Calculated properties

| Crystal | Case | Method | Remark | Result |
|---|---|---|---|---|
| β-Si3N4(0001) with 6.0 × 10¹⁴ F/cm² and 6.0 × 10¹⁴ NH/cm² | etch step (*N)SiF3 + CH3F(g) → *N(CH3) + SiF4(g) (CH3F breaking the last Si-N back bond; once the site has reacted with 2 HF), 1.50 nm² cell | transition-state theory on r2SCAN+rVV10 | this method missed its lab check on barriers | log10 of the rate of crossing the barrier in s⁻¹ (from the gas at 1 Torr, per free site, 25 °C) -43.9; log10 of the rate of crossing the barrier in s⁻¹ (from the gas at 1 Torr, per free site, 250 °C) -24.5; log10 of the rate of crossing the barrier in s⁻¹ (from the gas at 1 Torr, per free site, 600 °C) -13.9; log10 of the rate constant of crossing the barrier in s⁻¹ (from the adsorbed state, 25 °C) -40.6; log10 of the rate constant of crossing the barrier in s⁻¹ (from the adsorbed state, 250 °C) -18.5; log10 of the rate constant of crossing the barrier in s⁻¹ (from the adsorbed state, 600 °C) -6.7 |
| bare c(4×4)β-reconstructed GaAs(001) surface | reaction H2Se(g) → SeH* + H* (dissociative adsorption) at the two atoms of one dimer (bare As and bare As), the dimer is the middle one of its block, 1.28 nm² cell | transition-state theory on r2SCAN+rVV10 | this method missed its lab check on barriers | log10 of the rate of crossing the barrier in s⁻¹ (from the gas at 1 Torr, per free site, 400 °C) -3.8; log10 of the rate of crossing the barrier in s⁻¹ (from the gas at 1 Torr, per free site, 550 °C) -2.5; log10 of the rate of crossing the barrier in s⁻¹ (from the gas at 1 Torr, per free site, 700 °C) -1.7; log10 of the rate constant of crossing the barrier in s⁻¹ (from the adsorbed state, 400 °C) 4.0 |
| ScF3(100) (5-fold-coordinated site) | ligand transfer F* + SiCl4 → Cl* + SiFCl3, which hands Cl to a top Sc atom (originally bonded to 5 F), 1.62 nm² cell | transition-state theory on rev-vdW-DF2//r2SCAN+rVV10 | r2SCAN+rVV10 missed its lab check on barriers | log10 of the rate of crossing the barrier in s⁻¹ (from the gas at 1 Torr, per free site, 150 °C) 1.6; log10 of the rate of crossing the barrier in s⁻¹ (from the gas at 1 Torr, per free site, 250 °C) 1.3; log10 of the rate of crossing the barrier in s⁻¹ (from the gas at 1 Torr, per free site, 350 °C) 1.2; log10 of the rate constant of crossing the barrier in s⁻¹ (from the adsorbed state, 150 °C) 7.5; log10 of the rate constant of crossing the barrier in s⁻¹ (from the adsorbed state, 250 °C) 8.3; log10 of the rate constant of crossing the barrier in s⁻¹ (from the adsorbed state, 350 °C) 8.8 |
| α-cristobalite SiO2(101) surface with 4.9 single silanols/nm² | etch step (*O)ZrF3 + HCl(g) → *OH + ZrClF3(g) (HCl breaking the last Zr-O back bond; once the site has reacted with 2 HF; Zr in place of the reacting Si atom; the site also has a dative bond to *OH), 1.63 nm² cell | transition-state theory on HSE06-D3(BJ)//r2SCAN+rVV10 with a ωB97M-V cluster correction | r2SCAN+rVV10 missed its lab check on barriers; the products lie above the transition state | log10 of the rate of crossing the barrier in s⁻¹ (from the gas at 1 Torr, per free site, 25 °C) -1.1; log10 of the rate of crossing the barrier in s⁻¹ (from the gas at 1 Torr, per free site, 250 °C) 0.2; log10 of the rate of crossing the barrier in s⁻¹ (from the gas at 1 Torr, per free site, 600 °C) 1.0; log10 of the rate constant of crossing the barrier in s⁻¹ (from the adsorbed state, 25 °C) 4.4; log10 of the rate constant of crossing the barrier in s⁻¹ (from the adsorbed state, 250 °C) 7.7; log10 of the rate constant of crossing the barrier in s⁻¹ (from the adsorbed state, 600 °C) 9.5 |
| fluorinated bixbyite In2O3(111), with 3.4 F per nm² | ligand transfer F* + Zn(CH3)2 → CH3* + ZnF(CH3), which hands CH3 to a top In atom (originally bonded to 3 O and 3 F), 1.78 nm² cell | transition-state theory on rev-vdW-DF2//r2SCAN+rVV10 | r2SCAN+rVV10 missed its lab check on barriers; a higher saddle may lie on the way; the barrier may be largely the molecule's release from another site; the products lie above the transition state | log10 of the rate of crossing the barrier in s⁻¹ (from the gas at 1 Torr, per free site, 150 °C) -5.2; log10 of the rate of crossing the barrier in s⁻¹ (from the gas at 1 Torr, per free site, 250 °C) -4.0; log10 of the rate of crossing the barrier in s⁻¹ (from the gas at 1 Torr, per free site, 350 °C) -3.1 |
| β-ZrF4 (-111) facet | ligand transfer F* + AlCl(CH3)2 → CH3* + AlFCl(CH3), which hands CH3 to a top Zr atom (originally bonded to 6 F), 1.80 nm² cell | transition-state theory on RPBE//r2SCAN+rVV10 | r2SCAN+rVV10 missed its lab check on barriers; a higher saddle may lie on the way; a lower path may exist; the barrier may be largely the molecule's release from another site | log10 of the rate of crossing the barrier in s⁻¹ (from the gas at 1 Torr, per free site, 150 °C) -12.0; log10 of the rate of crossing the barrier in s⁻¹ (from the gas at 1 Torr, per free site, 250 °C) -10.0; log10 of the rate of crossing the barrier in s⁻¹ (from the gas at 1 Torr, per free site, 350 °C) -8.6; log10 of the rate constant of crossing the barrier in s⁻¹ (from the adsorbed state, 150 °C) -0.8; log10 of the rate constant of crossing the barrier in s⁻¹ (from the adsorbed state, 250 °C) 1.6; log10 of the rate constant of crossing the barrier in s⁻¹ (from the adsorbed state, 350 °C) 3.2 |
| Ge(111) with one H on each top Ge atom | etch step (*Ge)GeH2Cl + H(g) → *Ge• + GeH3Cl(g) (H• breaking the last Ge-Ge back bond), 1.25 nm² cell | transition-state theory on HSE06-D3(BJ)//r2SCAN+rVV10 with a ωB97M-V cluster correction | r2SCAN+rVV10 missed its lab check on barriers; semilocal DFT tends to lower or remove radicals' barriers | log10 of the rate of crossing the barrier in s⁻¹ (from the gas at 1 Torr, per free site, 25 °C) -0.4; log10 of the rate of crossing the barrier in s⁻¹ (from the gas at 1 Torr, per free site, 250 °C) 2.0; log10 of the rate of crossing the barrier in s⁻¹ (from the gas at 1 Torr, per free site, 600 °C) 3.3 |
| otherwise H-terminated Si(001)-(2×1) | reaction SiH3Cl(g) → SiH2Cl* + H* (dissociative adsorption) at neighbouring atoms of two dimers in one row (bare Si and bare Si), 2.36 nm² cell | transition-state theory on r2SCAN+rVV10 | this method missed its lab check on barriers; a barrierless path may exist | log10 of the rate of crossing the barrier in s⁻¹ (from the gas at 1 Torr, per free site, 400 °C) 4.2; log10 of the rate of crossing the barrier in s⁻¹ (from the gas at 1 Torr, per free site, 600 °C) 3.9; log10 of the rate of crossing the barrier in s⁻¹ (from the gas at 1 Torr, per free site, 800 °C) 3.7; log10 of the rate of crossing the barrier in s⁻¹ (from the gas at 1 Torr, per free site, 1000 °C) 3.7 |
| hydroxyl-terminated α-Al2O3(0001), 15.3 bridging OH per nm² | reaction O-AlEt2* + O3 → O-AlEt(CH2CH2-OOOH)* (oxidant's insertion; following O-H* + AlEt3 → O-AlEt2* + C2H6; the grafted Al is bonded to one O and one OH of the surface), 1.37 nm² cell | transition-state theory on rev-vdW-DF2//r2SCAN+rVV10 | not checked against measurements; a barrierless path may exist; a lower path may exist; one determinant describes ozone poorly | log10 of the rate of crossing the barrier in s⁻¹ (from the gas at 1 Torr, per free site, 400 °C) 4.8 |
| F-terminated Si0.5Ge0.5(100)-(2×1) with one F per dimer atom | etch step F2(g) → F (on a further Ge and a further Si) + F (on the site's neighbour Si), with the surface's Ge-Si parted (the first reaction of F2 near the Ge-Si back bond of (*Ge)(*Si)(*SiF)GeF), at a site with one Ge that starts bonded to F at 1.75, Si at 2.40, Si at 2.47 and Ge at 2.44 Å, 1.22 nm² cell | transition-state theory on HSE06-D3(BJ)//r2SCAN+rVV10 | r2SCAN+rVV10 missed its lab check on barriers; another bond may react more easily; one random arrangement of the alloy; the saddle may be that of another motion | log10 of the rate of crossing the barrier in s⁻¹ (from the gas at 1 Torr, per free site, 25 °C) 3.5; log10 of the rate of crossing the barrier in s⁻¹ (from the gas at 1 Torr, per free site, 250 °C) 3.6; log10 of the rate of crossing the barrier in s⁻¹ (from the gas at 1 Torr, per free site, 600 °C) 3.8 |
| InN(0001) with co-adsorbed H on surrounding sites | reaction NH3(g) + C2H5* → NH2* + C2H6(g) (exchange with a surface group; the molecule's H atom bonds to the surface group's C atom, and the rest of the molecule stays on the surface) at a surface In atom, H on three top atoms in four, a neighbouring In bears H, 1.30 nm² cell | transition-state theory on rev-vdW-DF2//r2SCAN+rVV10 | not checked against measurements | log10 of the rate of crossing the barrier in s⁻¹ (from the gas at 1 Torr, per free site, 400 °C) 2.4; log10 of the rate of crossing the barrier in s⁻¹ (from the gas at 1 Torr, per free site, 550 °C) 2.4; log10 of the rate of crossing the barrier in s⁻¹ (from the gas at 1 Torr, per free site, 700 °C) 2.4; log10 of the rate constant of crossing the barrier in s⁻¹ (from the adsorbed state, 400 °C) 2.8; log10 of the rate constant of crossing the barrier in s⁻¹ (from the adsorbed state, 550 °C) 4.5; log10 of the rate constant of crossing the barrier in s⁻¹ (from the adsorbed state, 700 °C) 5.7 |
| clean (110) face of GaSb | reaction Al(CH3)3(g) → Al(CH3)2* + CH3* (dissociative adsorption; Al(CH3)2 goes to the Sb atom and CH3 to the Ga atom) at two bonded surface atoms (bare Ga and bare Sb), 1.58 nm² cell | transition-state theory on rev-vdW-DF2//r2SCAN+rVV10 | r2SCAN+rVV10 missed its lab check on barriers | log10 of the rate of crossing the barrier in s⁻¹ (from the gas at 1 Torr, per free site, 400 °C) 2.2; log10 of the rate of crossing the barrier in s⁻¹ (from the gas at 1 Torr, per free site, 550 °C) 1.8; log10 of the rate of crossing the barrier in s⁻¹ (from the gas at 1 Torr, per free site, 700 °C) 1.5; log10 of the rate constant of crossing the barrier in s⁻¹ (from the adsorbed state, 400 °C) 11.5; log10 of the rate constant of crossing the barrier in s⁻¹ (from the adsorbed state, 550 °C) 11.7; log10 of the rate constant of crossing the barrier in s⁻¹ (from the adsorbed state, 700 °C) 11.8 |
| clean Ge(001)-(2×1) | reaction NH3(g) → NH2* + H* (dissociative adsorption; NH2 goes to the Ge atom and H to the Sn atom) at neighbouring atoms of two dimers in one row (bare Ge and bare Sn), 2.56 nm² cell | transition-state theory on RPBE//r2SCAN+rVV10 | r2SCAN+rVV10 missed its lab check on barriers | log10 of the rate of crossing the barrier in s⁻¹ (from the gas at 1 Torr, per free site, 300 °C) -5.6; log10 of the rate of crossing the barrier in s⁻¹ (from the gas at 1 Torr, per free site, 400 °C) -4.4; log10 of the rate of crossing the barrier in s⁻¹ (from the gas at 1 Torr, per free site, 500 °C) -3.6; log10 of the rate constant of crossing the barrier in s⁻¹ (from the adsorbed state, 300 °C) 0.2; log10 of the rate constant of crossing the barrier in s⁻¹ (from the adsorbed state, 400 °C) 2.0; log10 of the rate constant of crossing the barrier in s⁻¹ (from the adsorbed state, 500 °C) 3.3 |
| LiF(100) surface | ligand transfer F* + CH3COCl → Cl* + CH3COF, which hands Cl to a top Li atom (originally bonded to 5 F), 1.18 nm² cell | transition-state theory on HSE06-D3(BJ)//r2SCAN+rVV10 | r2SCAN+rVV10 missed its lab check on barriers; a lower path may exist; the saddle may be that of another motion | log10 of the rate of crossing the barrier in s⁻¹ (from the gas at 1 Torr, per free site, 150 °C) -9.4; log10 of the rate of crossing the barrier in s⁻¹ (from the gas at 1 Torr, per free site, 250 °C) -7.4; log10 of the rate of crossing the barrier in s⁻¹ (from the gas at 1 Torr, per free site, 350 °C) -6.1; log10 of the rate constant of crossing the barrier in s⁻¹ (from the adsorbed state, 150 °C) -3.2; log10 of the rate constant of crossing the barrier in s⁻¹ (from the adsorbed state, 250 °C) -0.3; log10 of the rate constant of crossing the barrier in s⁻¹ (from the adsorbed state, 350 °C) 1.7 |
| diamond(001)-2×1 with the rest of the surface covered by H | reaction C2H4(g) → C2H4* (addition to dangling bonds; one C atom bonds to each site) at the two atoms of one dimer (bare C and bare C), 1.01 nm² cell | transition-state theory on ωB97M-V//r2SCAN+rVV10 with a CCSD(T) cluster correction | r2SCAN+rVV10 missed its lab check on barriers | log10 of the rate of crossing the barrier in s⁻¹ (from the gas at 1 Torr, per free site, 700 °C) -7.0; log10 of the rate of crossing the barrier in s⁻¹ (from the gas at 1 Torr, per free site, 900 °C) -5.4; log10 of the rate of crossing the barrier in s⁻¹ (from the gas at 1 Torr, per free site, 1100 °C) -4.2 |
| otherwise H-covered Ge(001)-2×1 | reaction Si2H6(g) → SiH3* + SiH3* (dissociative adsorption; SiH3 goes to the Ge atom and SiH3 to the Ga atom) at the two atoms of one dimer (bare Ge and bare Ga), 2.56 nm² cell | transition-state theory on RPBE//r2SCAN+rVV10 | r2SCAN+rVV10 missed its lab check on barriers | log10 of the rate of crossing the barrier in s⁻¹ (from the gas at 1 Torr, per free site, 300 °C) -6.0; log10 of the rate of crossing the barrier in s⁻¹ (from the gas at 1 Torr, per free site, 400 °C) -4.7; log10 of the rate of crossing the barrier in s⁻¹ (from the gas at 1 Torr, per free site, 500 °C) -3.8 |